- MgCd2S2Se in P1: DFT-r2SCAN cell volume per atom 20.4 Å^3/atom
- Ge3Si in R3m: DFT-HSE06 calculated direct gap E_g,dir 1.118 eV
- Na2SrPbI6 in R3: r2SCAN+SOC hole effective mass (harmonic mean over directions) 1.538 m₀
- Zn3CdSeTe3 in Amm2: evGW0@r2SCAN calculated band gap 2.05 eV
- InAgTe2O8 in C2/m: revTPSS (remark: doubtful: the gap is so narrow that the bands may be crossed or inverted) calculated band gap 0.03 eV
- WMoY2O8 in C2: DFT-HSE06 (remark: doubtful) calculated band gap 1.21 eV
- Sn2NbZrSb2 in P4mm, in the unit cell of ZrNbGe2Sb2: DFT-r2SCAN calculated band gap 0.00 eV
- Au5AgPtCd in Immm: DFT-PBEsol cell volume per atom 16.9 Å^3/atom
- ReHfSi in P-62m, in the unit cell of TaReSi: TPSS calculated band gap 0.00 eV
- InCu2Ba in R-3m, in the unit cell of BaPt2In: DFT-PBEsol near-Fermi-level density of states (DOS, window half-width ≈ 0.2 eV) 0.601 states/eV per atom, ⟨v_F⟩ 4.935 10⁵ m/s, unscreened plasma energy averaged over polarisation directions 4.726 eV, ħω_p,ab 5.367 eV, ρ × λ (directional average) 14.54 10⁻¹⁶ Ω m², ab-plane ρ × λ 12.32 10⁻¹⁶ Ω m²
- Rh2LaSi2N in I4/mmm: DFT-r2SCAN (remark: without LO-TO splitting) ω_max(Γ) 968 cm^-1
- K4Se3S in P3m1: DFT-PBEsol ΔE_f -0.92 eV per atom